Calculated properties

[DFT-PBEsol] MnFe2Sn (space group R-3m, rhombohedral), Sn_Fe⁰, calculated in a cell of 32 atoms (remark: doubtful): N(E) within ~0.4 eV of EF = 0.859 states/eV per atom, spin polarization near the Fermi level = -1.08 %, total spin magnetic moment of the cell = 1.939 μ_B, highest spin magnetic moment among all atomic sites = 2.788 μ_B
[MACE-MPA-0 (machine-learned potential)] YIrGe (space group Pnma, orthorhombic), (1 1 0) facet, slab thickness = 3.6 Å: surface energy σ = 1.5 J/m²
[DFT-PBEsol] BeHgS2 (space group R3m, rhombohedral): directionally averaged hole effective mass (harmonic mean) = 0.338 m₀, Hill-averaged shear modulus GH = 28.41 GPa, E_VRH = 75.08 GPa, elastic tensor component C11 = 94.71 GPa, elastic tensor component C12 = 43.29 GPa
[DFT-r2SCAN] In5N2PAs2 (space group Cm, monoclinic), Sb_As, substituted fraction x = 1/6: N(E) within ~0.4 eV of EF = 0.041 states/eV per atom
[DFT-HSE06] NiCuS4, Cl substituting for S (site 2 of 2) in a sheet, 1 in 24: N(E) within ~0.4 eV of EF = 0.277 states/eV per atom
[r2SCAN+D3(BJ)-ATM] LaRu2Ga2 (space group I4/mmm, tetragonal), Au_Ru, substituted fraction x = 1/10: N(E) within ~0.4 eV of EF = 0.554 states/eV per atom
[HSE06+D3(BJ)] HfZr4Se7Te3 (space group P3m1), neutral Hf-on-Zr antisite (site 2 of 4), 45-atom cell, from the pure elements (remark: doubtful: it includes the strain energy of another functional's geometry): energy of formation = 0.1 eV
[r2SCAN+SOC] La2Pt3AuAl4 (space group P-4m2), neutral Au vacancy, 40-atom cell, from the pure elements (remark: doubtful: it includes the strain energy of another functional's geometry): energy of formation = 1.2 eV
[DFT-r2SCAN] SrCaAg (space group C2/m), (001) surface, 21.7 Å film: N(E) within ~0.2 eV of EF = 0.778 states/eV per atom
[BLYP] Au3Cu2 (space group P-3m1, trigonal): theoretical band gap = 0.0 eV
[TM] rhombohedral LaAlO3 (space group R-3c), Hg substituting for Al, 1 in 14 (remark: doubtful: it includes the strain energy of another functional's geometry): substitution energy = 11.2 eV
[DFT-r2SCAN] CoPdAu2Sn4 (space group C2/m, monoclinic), (0 1 0) facet, slab thickness = 4.1 Å: work function Φ = 4.6 eV